DFT results

compound & space group & case & functional & result \\
\hline
CrMnSb & P4$_2$/mmc & - & DFT-r2SCAN & largest local moment 4.16 Bohr magnetons; volume magnetization μ$_{0M}$ 0.00 T; energy of the lowest non-ferromagnetic order relative to the ferromagnetic state -321 meV per magnetic atom \\
barium aluminum pentafluoride & P2$_1$/m & - & DFT-r2SCAN & net magnetization 0.00 μB per atom \\
UNi$_2$Al$_3$ & P6/mmm & - & DFT-r2SCAN & mean atomic volume 15.7 Å³ per atom \\
CsK4Br5 & Immm & temperature: 300 & PET-OMAD, anharmonic (SCPH) (on a structure that the potential relaxed and DFT didn't) & lowest static mode wavenumber in the superlattice at room temperature from SCPH using a machine-learned force field 8 1/cm; static frequency of the softest cell-doubling mode at room temperature (SCPH, machine-learned potential) 15 1/cm; static-limit frequency of the softest q = 0 optical phonon (if polar) at room temperature from SCPH with a machine-learned force field 29 1/cm; σ^A(300 K) from SCPH using an ML potential 0.44; vibrational free energy F$_{vib}$ at room temperature (SCPH, ML potential) -82.1 meV atom⁻¹; onset temperature of phonon stability (SCPH, ML potential) 0.0 K \\